Simulation summary

r2SCAN gives the Pd-Ni-Sn compound PdNiSn$_2$ (P-3m1) a lattice parameter along the a axis of 4.017 angstrom, a cell length c of 5.304 angstrom, a crystallographic density D$_x$ of 9.017 g/cc, a ⟨d$_{NN}$⟩ of 2.622 angstrom and a shortest interatomic contact of 2.612 angstrom.
r2SCAN gives neutral Vac$_{\mathrm{Ni}}$ in Ca-Pd-Ni compound CaPdNi$_2$ (R-3m) (calculated in a cell of 36 atoms) an average DOS within approximately ±0.4 eV of the Fermi level of 0.690 states/eV per atom, a near-E$_F$ spin polarization of -50.89 %, a net μ$_{spin}$ per cell of 8.764 Bohr magnetons and a maximum local spin moment of 0.625 Bohr magnetons.
PBEsol gives the (11-20) face of thallium tantalum fluoride TlTaF$_6$ (R-3m) (film 11.6 angstroms in thickness) a surface energy of 0.1 J/m^2.
PET-OMat-S (machine-learned potential) gives Cd$_3$Hg$_2$STe$_4$ (R3m) an elastic stiffness coefficient c$_{44}$ of 12.25 GPa, a Voigt-Reuss-Hill Poisson ratio ν$_{VRH}$ of 0.330, a longitudinal wave velocity of the polycrystalline aggregate of 2.976 km s⁻¹, an aggregate shear-wave velocity V$_S$ of 1.499 km s⁻¹ and a Debye temperature from elastic constants of 153.8 K.
HSE06 gives a (001) thin film of CmAs (thickness ≈ 12 Å, Er substituted for the outermost Cm) an E$_{vac}$ − E$_F$ of 4.0 eV.
PBEsol gives neutral In$_{\mathrm{i}}$ in francium sodium indium bromide Fr$_2$NaInBr$_6$ (Fm-3m) (30-atom supercell, referenced to the pure elements) an energy of formation of 1.9 eV.
HISS predicts that Cd$_{\mathrm{Hf}}$ in rock-salt hafnium mononitride (x_Cd = 6.25%) has an average DOS within approximately ±0.4 eV of the Fermi level of 0.231 states/eV per atom.
r²SCAN+SOC predicts that the Hf-In compound Hf$_2$In$_5$ (P4/mbm) has an average DOS within approximately ±0.4 eV of the Fermi level of 0.484 states/eV per atom.
PBEsol+DMFT gives Mn$_2$Cl$_2$BrI (Cm) a maximum long-time d-shell magnetic moment in the paramagnetic phase of 4.879 Bohr magnetons and a largest instantaneous d-electron local moment of 4.891 Bohr magnetons.
BLYP predicts that the (100) surface of HfTiS4 (P21) (11.6 Å film) (remark: doubtful: it includes the strain energy of another functional's geometry) has a surface energy of 0.2 J/m^2.
r²SCAN+SOC predicts that neutral La$_{\mathrm{i}}$ in lanthanum palladium arsenide La$_2$PdAs$_2$ (P6$_3$/mmc) (calculated in a cell of 30 atoms) has an average DOS within approximately ±0.4 eV of the Fermi level of 0.280 states/eV per atom.
HSE06 predicts that BeCd2SeTe2 (Imm2) has a computed smallest direct gap of 1.703 eV.
r2SCAN predicts that the (010) surface of LaNiO3 (C2/c) (10.9 Å film) (remark: doubtful) has a surface energy of 1.3 J/m^2.
r2SCAN predicts that the (100) surface of LaInOSe2 (P4/nmm) (8.2 Å film) has a surface energy of 0.5 J/m^2.
rev-vdW-DF2 predicts that P$_{\mathrm{Te}}$ (site 3 of 3) in ordered PtSe$_{1.4}$Te$_{0.6}$ (P1) (1/6 substitution) has an average DOS within approximately ±0.4 eV of the Fermi level of 0.273 states/eV per atom.
HSE06+D3(BJ) predicts that Sn$_2$GeS$_2$Se$_4$ (P3m1) has a computed largest energy gap near the Fermi level of 0.622 eV and a computed energy gap between occupied and unoccupied states of 0.622 eV.
PBEsol gives the (110) face of Zr-Pt-Zn-In compound ZrPtZnIn (F-43m) (film 9.3 angstroms in thickness) a surface energy of 1.2 J/m^2.
PBEsol+SOC predicts that a (001)-oriented rock-salt neptunium monoarsenide surface (film 11.4 angstroms in thickness) has an E$_{vac}$ − E$_F$ of 3.8 eV.
SevenNet-0 (machine-learned potential) predicts that the zirconium tantalum aluminum carbide Zr$_3$Ta$_2$AlC$_2$ (P3m1) has a softest optical mode frequency at q = 0 (negative if unstable) of 39.95 1/cm.
r2SCAN gives neutral Pt$_{\mathrm{Ag}}$ in platinum silver selenide Pt$_2$AgSe$_4$ (P2/m) (28-atom supercell, referenced to the pure elements) an energy of formation of 0.9 eV.
HSE06 predicts that the (100) face of silver mercury aluminum selenide AgHg$_2$AlSe$_4$ (I-42m) (film 9.0 angstroms in thickness) has a computed energy gap of 2.0 eV.
PBEsol gives the (001) face of titanium iridium oxide Ti$_2$IrO$_5$ (C2/m) (film 9.7 angstroms in thickness) an E$_{vac}$ − E$_F$ of 3.3 eV.
OFR2 gives Mn$_{\mathrm{Ag}}$ (site 2 of 4) in Ag$_4$HgGe$_2$S$_7$ (Cc) (1/8 substitution) (remark: doubtful: it includes the strain energy of another functional's geometry) a substitution energy of -0.4 eV.
PBEsol predicts that the (11-20) face of lanthanum rhodium selenide La$_2$RhSe (R-3m) (film 6.2 angstroms in thickness) has an average DOS within approximately ±0.2 eV of the Fermi level of 0.846 states/eV per atom.
PBEsol predicts that Nb2S (C2/m) has an average DOS within approximately ±0.4 eV of the Fermi level of 0.591 states/eV per atom.
PBEsol+D3(BJ) gives the (11-20) surface of HgZn4S3Te2 (R3m) (8.1 Å film) a surface energy of 0.5 J/m^2.
HSE06 gives the (110) face of Ti-Cu compound Ti$_3$Cu (P4/mmm) (film 4.0 angstroms in thickness) an E$_{vac}$ − E$_F$ of 4.2 eV.
r2SCAN predicts that the Y-Cu-In compound Y$_4$CuIn (P2$_1$/m) has an average volume per atom of 27 Å³ per atom.
MACE-MPA-0 (machine-learned potential) predicts that the (11-20) face of Mg-Y-Au-Zn compound MgYAu$_4$Zn$_2$ (R-3m) (film 4.5 angstroms in thickness) has a surface energy of 0.8 J/m^2.
LDA predicts that the (111) face of V-Cr compound VCr (Fd-3m) (film 13.3 angstroms in thickness) has an average DOS within approximately ±0.2 eV of the Fermi level of 0.885 states/eV per atom.
AM05 gives a neutral Cu vacancy (site 2 of 2) in MgCu2P2O8 (P1) (26-atom cell) a computed largest energy gap near the Fermi level of 4.238 eV and a computed energy gap between occupied and unoccupied states of 0.000 eV.
r2SCAN gives the Cu-Hf-Bi compound CuHf$_2$Bi$_3$ (P-4m2) a lattice parameter along the a axis of 4.025 angstrom and a cell length c of 8.718 angstrom.